Calculated properties

At the hybrid DFT (HSE06) level, Rb3VO4 in I-42m shows a calculated band gap Eg of 5.02 eV.

At the r2SCAN+U level, AgCo2Cl6 in P21/m, #11 shows a calculated band gap Eg of 0.38 eV.

At the hybrid DFT (HSE06) level, LuTaO4 in I41/a shows a calculated band gap Eg of 6.04 eV.

According to DD-r2SCANH with spin-orbit coupling, BaS2O7 in P2/c, #13 has a calculated band gap Eg of 10.10 eV.

At the DFT (r2SCAN) level, TlNbS3 in P63mc, #186 shows a calculated band gap Eg of 0.12 eV.

At the r2SCAN+rVV10 level, TaNbS2Cl6 in P-1 shows a calculated band gap Eg of 1.88 eV.

At the r2SCAN+rVV10 level, Cs10Fe2O3Te5 in P-3m1, #164 shows a calculated band gap Eg of 2.14 eV.

According to r2SCAN+rVV10, half-Heusler YNiBi in F-43m, #216 has a calculated band gap Eg of 0.30 eV.

According to hybrid DFT (HSE06), NaSbF6 in Fm-3m, #225 has a calculated band gap Eg of 7.71 eV.

According to hybrid DFT (HSE06), RbAuSe2 in C2/m, #12 has a calculated band gap Eg of 0.58 eV.

At the G0W0 with spin-orbit coupling level, K2PtF6 in P-3m1, #164 shows a calculated band gap Eg of 6.81 eV.

According to hybrid DFT (HSE06), CaBe2F6 in C2 has a calculated band gap Eg of 9.70 eV.